DFT results

Crystal; Symmetry; Case; Functional; Remark; Result
Al(acac)(CH3)2 adsorbed on Al-terminated θ-CuAl2(001); -; acac: acetylacetonate; rev-vdW-DF2; -; "ΔZPVE on adsorption -0.01 eV; q_Bader(ads) -1.69 e; work-function difference between the surface with and without the adsorbate, one adsorbate per 1.83 nm² -0.15 eV; maximum harmonic vibrational wavenumber of the adsorbate 3059 cm-1"
Ru(0001)-(2×2)-O (0.25 ML, hcp sites); -; reaction Ru(EtCp)2 → Ru(EtCp)* + EtCp* (Ru(EtCp)2 = bis(ethylcyclopentadienyl)ruthenium), slab cell with a surface area of 1.01 nm²; RPBE//r²SCAN+rVV10; not checked against measurements; ΔEr for forming the adsorbed products from the non-interacting reactants, with the surface annealed 1.76 eV
neutral Al atom interacting with a neutral Ir atom in vacuum; -; CM-frame energies, classical scattering off the repulsive wall of the lowest electronic state found; scalar-relativistic MP2; not checked against measurements; "momentum transfer cross-section σmt at a collision energy of 100 eV 3.85 Å²; momentum transfer cross-section σmt at a collision energy of 300 eV 2.39 Å²"
N at the Σ17 (530)[001] symmetric tilt grain boundary in bcc Mo; -; one solute atom per 0.87 nm²; RPBE; the same calculation in r2SCAN missed its lab check; lowest segregation energy, referenced to an interstitial site in bulk Mo (negative values favour segregation) -1.79 eV
dimerized Si(100) slab (2×1 reconstruction, one terminal H per dimer atom); -; "gain peak (mostly the C-C stretch of CH bonded to two C and Ru; the higher in wavenumber of 2 such) in the infrared difference spectrum (after less before, reacting groups only, field normal to the surface, 20 cm-1 line width) of the step Si-H* + RuCp2 → Si-Ru(C5H5)* + CpH, A_cell = 1.2 nm²"; r²SCAN+rVV10; "not checked against measurements; this method's intensities are noisy on Si and Ge, and weak ones by twofold or more; the product may have lower forms"; IR band strength gained per cell, quoted for a single line with the same peak height 1.5 km/mol
4H-SiC; -; Hf-for-Si substitution (HfSi), 4H, Si(k) site, neutral charge state, defect concentration 1×10²⁰ cm⁻³, directionally averaged; PBEsol (partly with r²SCAN force constants) + T-matrix and Boltzmann transport; "the same calculation in r2SCAN missed its lab check; from a small supercell, whose images affect the defect strongly"; "lattice thermal conductivity at 300 K with defect scattering from the mass difference only 136 W m⁻¹ K⁻¹; phonon thermal conductivity at 300 K with defect-induced force-constant changes but no mass difference 231 W m⁻¹ K⁻¹"
Pca21-phase Hf0.5Zr0.5O2 with germanium on 3.12% of its cation sites and charge-uncompensated vacancies on 3.12% of its O sites; -; unstressed, disorder represented by a single Zr16Hf15GeO62 quasirandom cell; HSE06; not checked against measurements; "mean static relative permittivity at constant strain 23.2; mean optical dielectric constant 4.77; static dielectric constant along the long a axis at fixed strain 19.7; low-frequency dielectric constant along [010], clamped cell 25.3; clamped static relative permittivity along the polar axis c 24.7"
amorphous SiO2 after drying, with 1.4 free OH/nm² and exposed, strained Si centers; -; "C atom (in CH3; bonded to 3 H, and to Si of the surface) of reacted AlMe3 (split into C2H6Al (on O) and CH3 (on Si)), 0.69 nm⁻² coverage"; r²SCAN ΔSCF on r²SCAN+rVV10 geometries; "its lab check passed, but had no case like this; one small patch, and a learned potential made the glass; the surface is metastable, as it has a lower form; other products may be lower"; C 1s XPS binding energy referred to the vacuum level of the surface before adsorption and calibrated to a single measured peak 290.44 eV
wurtzite-type Ga0.75Sc0.25N with gadolinium substituted on 12.5% of the cation sites; -; stress-free, one Ga30Sc12Gd6N48 SQS, most favourable unconstrained ferroelectric reversal path identified in a cell of 48 f.u.; r²SCAN+rVV10; not checked against measurements; polarisation switching barrier 69.0 meV per formula unit
conversion of cyclo[CH(SiCl)CHCHCHCH](ads) to Cp(ads) and SiCl(ads) on TiSi(210) terminated by silicon (cell setting b < c < a); -; -; optB88-vdW//rev-vdW-DF2; not checked against measurements; reaction energy at infinite separation of the adsorbed species -0.22 eV
a-InGaZnO4 (low density, 4.75 g/cc); -; "O atom (bonded to 1 Ga and 2 Zn; 3.73 Å from the defect) at interstitial H (charge -1; as a hydroxyl; nearest metals Ga at 2.4 Å, Ga at 2.5 Å, Zn at 2.5 Å, Zn at 3.2 Å and In at 3.4 Å)"; LAK on r²SCAN geometries; "such values missed their lab check; a learned potential made the glass; metals trap two of the electrons, and in HSE06 such forms are almost never as stable as charge +1; includes a lasting rearrangement of the glass"; ¹⁷O quadrupole coupling constant (C_Q) 5.10 MHz
zinc-blende BP; F-43m; Sb on B's site, charge +1, 1 unpaired electron; HSE06; from a small supercell, whose images affect the defect strongly; "Sb–P distance to the 3 nearest P neighbors 2.35 Å; Sb–P bond-stretching force constant (3 nearest P neighbours) 14.3 eV/Å²; 4th shortest Sb–P interatomic distance 2.35 Å; Sb–P stretching force constant for the 4th nearest P atom 15.5 eV/Å²"
dissociation of adsorbed SiN into adsorbed N and Si on Ir(211); -; -; optB88-vdW//rev-vdW-DF2; not checked against measurements; reaction energy at infinite separation of the adsorbed species -0.55 eV
amorphous MoO3 with 4.1 OH/nm² (model of the native oxide on Mo); -; Mo(CO)6 adsorbed, slab cell with a surface area of 1.46 nm²; rev-vdW-DF2//r²SCAN+rVV10; "not checked against measurements; one patch of a glass that a learned potential made"; molecular adsorption energy (negative if bound) -0.61 eV
SiH3Cl bound to hydroxylated α-Al2O3(0001), areal density of bridging OH 15.3/nm²; -; coverage 0.73 × 10¹⁴ cm⁻², molecular state; r²SCAN+rVV10; -; "d_min(Si_ads···O_surf), nonbonded 2.59 Å; largest-magnitude change in Si-Cl bond length on adsorption (signed) 0.035 Å; largest-magnitude change in Si-H bond length on adsorption (signed) -0.005 Å"
cubic GaP; #216; substitutional Bi solute on the P site at a coherent (111) twin boundary, twinned by rotation, not reflection, net charge 0; PBEsol on rescaled r²SCAN geometries (VASP); not checked against measurements; segregation energy at the site closest to the fault plane (negative = bound) -0.039 eV
a parallel bilayer of PtSe2 on HfS2 in AbC BcA stacking; -; sites lettered from the bottom, anions in capitals, strained to a common lattice; optB86b-vdW; not checked against measurements; "valence band edge Ev relative to the vacuum above the top surface -5.701 eV; energy of the conduction band bottom with the top-side vacuum level set to zero -5.214 eV"
θ-CuGa2; -; r2SCAN-optimized geometry; r²SCAN + Boltzmann transport with a constant mean free path; "this method missed its lab check; a component's sign depends on the scattering that is assumed; the bands' parts of the mean Hall coefficient nearly cancel, so unequal scattering could change even its sign"; "ordinary Hall coefficient R0 at 295 K in a weak field parallel to a (negative for electron-like carriers) -0.479 ×10⁻¹⁰ m³/C; low-field ordinary Hall coefficient RH at 295 K for B ∥ c 0.607 ×10⁻¹⁰ m³/C; ordinary ⟨RH⟩ (295 K, B → 0, orientation average) -0.117 ×10⁻¹⁰ m³/C"
electron-induced dipolar dissociation of gaseous RhF3 into F⁻ and RhF2⁺; -; -; PBE0-D3(BJ)//ωB97X-D3(BJ); not checked against measurements; thermochemical threshold at 0 K 9.99 eV
a free-standing (100) film of 8 cation layers cut from tetragonal (P42/nmc) ZrO2; -; indexed on a 3.6 × 3.6 × 5.2 Å cell, with 1 × (O added as a peroxide) on each face per 37 Å² cell; r²SCAN+rVV10; "not checked against measurements; only metastable; rough"; triplet energy relative to the singlet 3.9 eV
AlH(CH3)2* → AlH(CH3)* + CH3* on the Al/Sc-terminated Al3Sc(111) surface with 16.4 preadsorbed Al atoms/nm²; -; lateral cell area: 1.16 nm²; optB88-vdW//rev-vdW-DF2; "the same calculation in rev-vdW-DF2 missed its lab check on clean surfaces' barriers; the surface itself rearranges; the layer rearranges into a lower form than its reference; an adsorbed state may be short-lived; counts from the reactant's rearranged layer"; activation energy (Ea) relative to the adsorbed reactant state 0.56 eV
[TiO(H2O)5]^2+ + C2H4O2 <=> [TiO(C2H4O2)(H2O)4]^2+ + H2O (aqueous); -; ligand, in any protonation state: acetate; ωB97M-V/C-PCM//B3LYP-D4 with no outer waters; not checked against measurements, and ωB97M-V/SMD's mean absolute error on binding constants is 8.1 log units; logarithm of the equilibrium constant (log_10 K) at 25 °C -2.5
substitutional W at the In site with added H near the interface between amorphous Al2O3 and bixbyite In2O3(001); -; distance to interface 1: 6.6 Å, bixbyite In2O3 side; HSE06; "one site in one model; the passivant doesn't stay bonded at the defect"; "net spin magnetic moment in charge state +2 2 Bohr magnetons; maximum Hirshfeld spin moment on a single atom (W), charge state +2 1.49 Bohr magnetons"
BN; F-43m; vacancy of B, charge -2, spin 1/2, about C3v symmetry, nucleus: B with 4 N at 1.56 Å, 3.83 Å from the atom with the most spin, mean of 3 alike; r²SCAN on HSE06 geometries; -; "CQ(¹¹B) 0.07 MHz; N↑ − N↓ in the atom's Voronoi cell 0.004 electrons"